DFT results

Calculations on Si-H bond oxidation by H2O2 together with F⁻ in water, with the Si(SiH3)2(OH)-H cluster representing silicon (3 extra explicit water molecules, etchant 1 M with components pre-complexed, non-lowest alternative, multi-step oxidation) with LC-ωPBE-D3(BJ)/SMD//B3LYP-D4 (remark: this method missed its lab check) yield a Gibbs energy barrier at 25 °C (largest rise from the reactants or any minimum reached first) of 125.5 kJ/mol.
Calculations on the aqueous cleavage of the Si-O bond of SiF3-OSiH3 (a cluster model of SiO2) by F⁻ (1 further explicit water, etchant at 1 mol/L, an alternative to the lowest path found, associative path) with r2SCAN-D4/SMD//B3LYP-D4 (remark: this method missed its lab check; rough, as a constrained structure stands in for a saddle; with so few waters the barrier may be far off) yield a Gibbs energy barrier at 25 °C (largest rise from the reactants or any minimum reached first) of 77.5 kJ/mol.
With r2SCAN-D4/SMD//B3LYP-D4, we obtain for aqueous-phase Si–N bond cleavage by H2O in the silicon nitride model cluster SiF3-N(SiH3)2 (alternative associative route rather than the lowest found, in neat water with 2 additional explicit waters) (remark: this method missed its lab check; ωB97M-V's Si-N barriers are far below those from measured etch rates) a Gibbs energy barrier at 25 °C (largest rise from the reactants or any minimum reached first) of 39.8 kJ/mol.
With ωB97M-V/SMD//B3LYP-D4, we obtain for the aqueous oxidation of the Ge-Si bond of Ge(SiH3)2(OH)-SiH3 (a cluster model of SiGe) by H2O2 with NH3 (3 further explicit waters, etchant at 1 mol/L, its parts already together, multistep oxidation) (remark: this method missed its lab check; ωB97M-V's barriers for Ge and SiGe are far above those from measured etch rates) a Gibbs energy barrier at 25 °C (largest rise from the reactants or any minimum reached first) of 55.8 kJ/mol and a log10 of the Eyring rate per bond in s⁻¹ (25 °C, 1 mol/L of preassociated etchant) of 3.0.
Calculations on the aqueous oxidation of the Si-H bond of Si(CH3)3-H (a cluster model of hydrogen-rich SiC or SiCO) by peracetic acid (3 further explicit waters, etchant at 1 mol/L, one-step oxidation) with r2SCAN-D4/SMD//B3LYP-D4 (remark: this method missed its lab check; B3LYP-D4 and ωB97M-V disagree, so the saddle may be misplaced) yield a Gibbs energy barrier at 25 °C (largest rise from the reactants or any minimum reached first) of 66.8 kJ/mol and a log10 of the Eyring rate per bond in s⁻¹ (25 °C, 1 mol/L of etchant) of 1.1.
Calculations on the aqueous cleavage of the Si-H bond of Si-H at a corner of a ten-atom cage cut from silicon and capped with H, as on a (111) face (a cluster model of silicon) by acid hydrolysis with H3O⁺ (3 further explicit waters, etchant at 1 mol/L, direct path with no adduct) with r2SCAN-D4/SMD//B3LYP-D4 (remark: this method missed its lab check; probably too high, as the hydronium must stay beside the bond) yield a Gibbs energy barrier at 25 °C (largest rise from the reactants or any minimum reached first) of 165.0 kJ/mol and a log10 of the Eyring rate per bond in s⁻¹ (25 °C, 1 mol/L of etchant) of -16.1.
Calculations on the cleavage of the Ge–O bond by H3PO4 in water for the Ge(OH)2F-OSiH3 cluster model of oxidized SiGe (1 M etchant, 3 more waters treated explicitly, associative channel, distinct from the lowest-lying path found) with r2SCAN-D4/SMD//B3LYP-D4 (remark: this method missed its lab check) yield a Gibbs energy barrier at 25 °C (largest rise from the reactants or any minimum reached first) of 59.5 kJ/mol.
Calculations on SiF3-OH + H2O (H3PO4-assisted) in water, Si-O bond cleavage (1 M etchant, 3 more waters treated explicitly, associative channel) with ωB97M-V/SMD//B3LYP-D4 (remark: this method missed its lab check) yield a Gibbs energy barrier at 25 °C (largest rise from the reactants or any minimum reached first) of 40.9 kJ/mol, a log10 of the Eyring rate per bond in s⁻¹ (25 °C, 1 mol/L of etchant) of 5.6 and a log10 of the second-order Eyring rate constant per bond in L mol⁻¹ s⁻¹ (25 °C, dilute limit) of 5.6.
Calculations on the aqueous cleavage of the W-O bond of WO2(OH)-OWO2OH (a cluster model of WO3) by water (4 further explicit waters, in pure water, hydrolysis) with ωB97M-V/SMD//B3LYP-D4 (remark: this method missed its lab check; the metal has fewer neighbors than in many solids, so may react far more easily than its film; the metal may hold too few waters; ωB97M-V's barriers on metals are below measured ones; forms with a further bridge, which can be much lower, were left out) yield a Gibbs energy barrier at 25 °C (largest rise from the reactants or any minimum reached first) of 43.0 kJ/mol and a log10 of the Eyring rate per bond in s⁻¹ (25 °C, in pure water) of 5.3.
With r2SCAN-D4/SMD//B3LYP-D4, we obtain for the reaction of the OH⁻ anion with WO2(OH)–OWO2OH (model compound for WO3) that cleaves the W–O linkage in water (hydrolytic pathway, 1 M etchant, 4 added explicit waters) (remark: this method missed its lab check; the metal has fewer neighbors than in many solids, so may react far more easily than its film; the metal may hold too few waters; ωB97M-V's barriers on metals are below measured ones; forms with a further bridge, which can be much lower, were left out) a Gibbs energy barrier at 25 °C (largest rise from the reactants or any minimum reached first) of 42.5 kJ/mol and a log10 of the Eyring rate per bond in s⁻¹ (25 °C, 1 mol/L of etchant) of 5.3.
Calculations on the Zr(OH)3-NHZr(OH)3 + HCl reaction in water (Zr–N cleavage, cluster model of an oxidized Zr nitride surface) (via initial addition of the incoming ligand to the metal, 1 M etchant as a preformed complex, 3 added explicit waters) with ωB97M-V/C-PCM//B3LYP-D4 (remark: this method missed its lab check; the metal has fewer neighbors than in many solids, so may react far more easily than its film; the metal may hold too few waters; ωB97M-V's barriers on metals are below measured ones; forms with a further bridge, which can be much lower, were left out) yield a Gibbs energy barrier at 25 °C (largest rise from the reactants or any minimum reached first) of 56.0 kJ/mol and a log10 of the Eyring rate per bond in s⁻¹ (25 °C, 1 mol/L of preassociated etchant) of 3.0.
Calculations on H3O⁺-assisted hydrolysis of Si(OH)3–OSiH3 (a cluster mimicking SiO2) at the Si–O bond in water (1 M etchant, 4 more waters treated explicitly, associative channel, distinct from the lowest-lying path found) with ωB97M-V/SMD//B3LYP-D4 (remark: this method missed its lab check; probably too high, as the hydronium must stay beside the bond) yield a Gibbs energy barrier at 25 °C (largest rise from the reactants or any minimum reached first) of 89.9 kJ/mol.
With ωB97M-V/SMD//B3LYP-D4, we obtain for the oxidation of the Si-Si bond in the silicon cluster model Si(OH)3-SiH2F by H2O2 in aqueous solution (stepwise oxidation mechanism, 3 additional explicit waters, etchant concentration 1 mol/L) (remark: this method missed its lab check) a Gibbs energy barrier at 25 °C (largest rise from the reactants or any minimum reached first) of 65.6 kJ/mol, a log10 of the Eyring rate per bond in s⁻¹ (25 °C, 1 mol/L of etchant) of 1.3 and a log10 of the second-order Eyring rate constant per bond in L mol⁻¹ s⁻¹ (25 °C, dilute limit) of 1.3.
With ωB97M-V/SMD//B3LYP-D4, we obtain for the aqueous oxidation of the Si-Si bond of SiHF-Si on an edge of a ten-atom cage cut from silicon and capped with H, as on a (100) face (a cluster model of silicon) by H2O2 with F⁻ (3 further explicit waters, etchant at 1 mol/L, its parts already together, multistep oxidation) (remark: this method missed its lab check; B3LYP-D4 and ωB97M-V disagree, so the saddle may be misplaced) a Gibbs energy barrier at 25 °C (largest rise from the reactants or any minimum reached first, even off the path) of 69.9 kJ/mol and a log10 of the Eyring rate per bond in s⁻¹ (25 °C, 1 mol/L of preassociated etchant) of 0.5.
Calculations on Si(OH)F2-CH2SiH3 Si-C bond oxidation by aqueous H2O2 with F⁻, cluster model of SiC or SiCO (3 extra explicit water molecules, etchant 1 M with components pre-complexed, non-lowest alternative, multi-step oxidation) with PBE0-D3(BJ)/SMD//B3LYP-D4 (remark: this method missed its lab check) yield a Gibbs energy barrier at 25 °C (largest rise from the reactants or any minimum reached first) of 105.6 kJ/mol.
With ωB97M-V/C-PCM//B3LYP-D4, we obtain for the aqueous oxidation of the Si-Si bond of Si(BH3⁻)(SiH3)(OH)-SiH3 (a cluster model of silicon with boron) by H2O2 (3 further explicit waters, etchant at 1 mol/L, a second alternative to the lowest path found, multistep oxidation) (remark: this method missed its lab check; rough, as a constrained structure stands in for a saddle) a Gibbs energy barrier at 25 °C (largest rise from the reactants or any minimum reached first) of 130.8 kJ/mol.
Calculations on the wet-etch step in which H3PO4 in water breaks the Si-O bond of the SiO2 cluster model Si(OH)2F-OSi(OH)3 (1 M etchant, 3 more waters treated explicitly, associative channel) with PBE0-D3(BJ)/SMD//B3LYP-D4 (remark: this method missed its lab check) yield a Gibbs energy barrier at 25 °C (largest rise from the reactants or any minimum reached first) of 58.7 kJ/mol and a log10 of the Eyring rate per bond in s⁻¹ (25 °C, 1 mol/L of etchant) of 2.5.
Calculations on the Si-N cleavage reaction in the SiN_x wet etch by aqueous HF (model cluster SiF3-NHSiH3) (1 M etchant, 6 more waters treated explicitly, associative channel) with ωB97M-V/C-PCM//B3LYP-D4 (remark: this method missed its lab check; ωB97M-V's Si-N barriers are far below those from measured etch rates) yield a Gibbs energy barrier at 25 °C (largest rise from the reactants or any minimum reached first) of 48.9 kJ/mol and a log10 of the Eyring rate per bond in s⁻¹ (25 °C, 1 mol/L of etchant) of 4.2.
Calculations on the Cl2-induced oxidation in water of the In–As linkage in an In(OH)2(H2O)–AsH2 cluster representing InAs (+3 explicit H₂O, c(etchant) = 1 mol/L, stepwise oxidation, alternative to the most favorable path found) with ωB97M-V/SMD//B3LYP-D4 (remark: this method missed its lab check; rough, as a constrained structure stands in for a saddle; the metal has fewer neighbors than in many solids, so may react far more easily than its film; the metal may hold too few waters; ωB97M-V's barriers on metals are below measured ones) yield a Gibbs energy barrier at 25 °C (largest rise from the reactants or any minimum reached first) of 17.6 kJ/mol.
With LC-ωPBE-D3(BJ)/SMD//B3LYP-D4, we obtain for the aqueous cleavage of the Al-O bond of Al(OH)2(H2O)-OSi(OH)3 (a cluster model of a silicate of Al) by acid hydrolysis with H3O⁺ (3 further explicit waters, etchant at 1 mol/L, hydrolysis) (remark: this method missed its lab check; the metal has fewer neighbors than in many solids, so may react far more easily than its film; the metal may hold too few waters; ωB97M-V's barriers on metals are below measured ones; forms with a further bridge, which can be much lower, were left out) a Gibbs energy barrier at 25 °C (largest rise from the reactants or any minimum reached first) of 43.6 kJ/mol and a log10 of the Eyring rate per bond in s⁻¹ (25 °C, 1 mol/L of etchant) of 5.1.
With LC-ωPBE-D3(BJ)/SMD//B3LYP-D4, we obtain for Si-Si bond cleavage by aqueous HF in the SiF3-Si(SiH3)(GeH3)2 cluster model of SiGe (1 M etchant, 3 more waters treated explicitly, associative channel) (remark: this method missed its lab check; B3LYP-D4 and ωB97M-V disagree, so the saddle may be misplaced; a lower path may exist) a Gibbs energy barrier at 25 °C (largest rise from the reactants or any minimum reached first) of 104.8 kJ/mol and a log10 of the Eyring rate per bond in s⁻¹ (25 °C, 1 mol/L of etchant) of -5.6.
Calculations on the Si–O bond cleavage of Si(CH2CH2CF3)(CH3)2–OSiH3 by HF together with H3O⁺ in aqueous solution (cluster model of a silylated oxide or low-k dielectric film) (reactants plus 3 explicit H2O, preformed etchant complex conc. 1 M, direct non-adduct route) with ωB97M-V/SMD//B3LYP-D4 (remark: this method missed its lab check) yield a Gibbs energy barrier at 25 °C (largest rise from the reactants or any minimum reached first) of 81.7 kJ/mol and a log10 of the Eyring rate per bond in s⁻¹ (25 °C, 1 mol/L of preassociated etchant) of -1.5.
With PBE0-D3(BJ)/SMD//B3LYP-D4, we obtain for the aqueous cleavage of the Si-H bond of SiH(NH2)2-H (a cluster model of hydrogen-rich nitride or polysilazane) by F⁻ (1 M etchant, 3 more waters treated explicitly, associative channel, distinct from the lowest-lying path found) (remark: this method missed its lab check) a Gibbs energy barrier at 25 °C (largest rise from the reactants or any minimum reached first) of 91.2 kJ/mol.
With r2SCAN-D4/SMD//B3LYP-D4, we obtain for N(CH3)4⁺-assisted Ge–Si cleavage by aqueous OH⁻ in the GeH2(OH)-SiH3 model of SiGe (3 extra explicit H2O, [preassociated etchant] = 1 M, associative mechanism) (remark: this method missed its lab check; ωB97M-V's barriers for Ge and SiGe are far above those from measured etch rates) a Gibbs energy barrier at 25 °C (largest rise from the reactants or any minimum reached first) of 91.2 kJ/mol and a log10 of the Eyring rate per bond in s⁻¹ (25 °C, 1 mol/L of preassociated etchant) of -3.2.
Calculations on the reaction of the HF2⁻ anion with SiF3–NHSi(CH3)3 (model compound for SiCN) that cleaves the Si–N linkage in water (1 M etchant, 3 more waters treated explicitly, associative channel, distinct from the lowest-lying path found) with PBE0-D3(BJ)/SMD//B3LYP-D4 (remark: this method missed its lab check; rough, as a constrained structure stands in for a saddle; ωB97M-V's Si-N barriers are far below those from measured etch rates) yield a Gibbs energy barrier at 25 °C (largest rise from the reactants or any minimum reached first) of 32.8 kJ/mol.
With LC-ωPBE-D3(BJ)/SMD//B3LYP-D4, we obtain for cleavage of Si-O in Si(CH2OH)(OH)2-OSiH3(aq) under acid hydrolysis by H3O⁺, cluster model of a low-k dielectric film or silane monolayer (1 M etchant, 3 more waters treated explicitly, associative channel) (remark: this method missed its lab check; probably too high, as the hydronium must stay beside the bond) a Gibbs energy barrier at 25 °C (largest rise from the reactants or any minimum reached first) of 81.5 kJ/mol and a log10 of the Eyring rate per bond in s⁻¹ (25 °C, 1 mol/L of etchant) of -1.5.
Calculations on Si–N bond cleavage in Si(NHSiH3)F2-NHSiH3 (a silicon nitride cluster model) by OH⁻ with N(CH3)4⁺ in aqueous solution (3 extra explicit H2O, [preassociated etchant] = 1 M, associative mechanism) with ωB97M-V/SMD//B3LYP-D4 (remark: this method missed its lab check; ωB97M-V's Si-N barriers are far below those from measured etch rates) yield a Gibbs energy barrier at 25 °C (largest rise from the reactants or any minimum reached first) of 52.1 kJ/mol and a log10 of the Eyring rate per bond in s⁻¹ (25 °C, 1 mol/L of preassociated etchant) of 3.7.
With r2SCAN-D4/SMD//B3LYP-D4, we obtain for the NH3-assisted Si-Ge hydrolysis step in aqueous etching of SiGe (modeled by the SiH2(OH)-GeH3 cluster) (adduct-free direct alternative to the lowest reaction path identified, at 1 M etchant with 3 more explicit waters) (remark: this method missed its lab check; ωB97M-V's barriers for Ge and SiGe are far above those from measured etch rates) a Gibbs energy barrier at 25 °C (largest rise from the reactants or any minimum reached first) of 36.1 kJ/mol.
With r2SCAN-D4/SMD//B3LYP-D4, we obtain for the Hf–O cleavage reaction HfF3–OSi(OH)3 + HF + H3O⁺ in water (hafnium silicate cluster model) (1 M preassembled etchant plus 3 more explicit water molecules, initial binding of the incoming ligand at the metal, not the lowest channel identified) (remark: this method missed its lab check; the metal has fewer neighbors than in many solids, so may react far more easily than its film; the metal may hold too few waters; ωB97M-V's barriers on metals are below measured ones; forms with a further bridge, which can be much lower, were left out) a Gibbs energy barrier at 25 °C (largest rise from the reactants or any minimum reached first) of 38.2 kJ/mol.
With LC-ωPBE-D3(BJ)/SMD//B3LYP-D4, we obtain for the aqueous oxidation of the Si-P bond of Si(OH)3-PH2 (a cluster model of phosphorus-doped silicon) by H2O2 (stepwise oxidation mechanism, 3 additional explicit waters, etchant concentration 1 mol/L) (remark: this method missed its lab check; a lower path may exist) a Gibbs energy barrier at 25 °C (largest rise from the reactants or any minimum reached first) of 131.0 kJ/mol and a log10 of the Eyring rate per bond in s⁻¹ (25 °C, 1 mol/L of etchant) of -10.2.
With ωB97M-V/C-PCM//B3LYP-D4, we obtain for the aqueous cleavage of the Si-O bond of Si(OH)-O at a corner of the cube Si8O12, whose other corners bear H (a cluster model of SiO2) by acid hydrolysis with H3O⁺ (1 M etchant, 3 more waters treated explicitly, associative channel) (remark: this method missed its lab check; probably too high, as the hydronium must stay beside the bond) a Gibbs energy barrier at 25 °C (largest rise from the reactants or any minimum reached first) of 98.3 kJ/mol and a log10 of the Eyring rate per bond in s⁻¹ (25 °C, 1 mol/L of etchant) of -4.4.
Calculations on the aqueous etching reaction in which HF acts with H3PO4 to split the Si–N bond of Si(NH2)3-NH2 (a model cluster for Si3N4) (+3 explicit H2O, [etchant] = 1 mol/L, preassociated, alternative path 2 (not the lowest), associative) with LC-ωPBE-D3(BJ)/SMD//B3LYP-D4 (remark: this method missed its lab check; rough, as a constrained structure stands in for a saddle; ωB97M-V's Si-N barriers are far below those from measured etch rates) yield a Gibbs energy barrier at 25 °C (largest rise from the reactants or any minimum reached first) of 56.1 kJ/mol.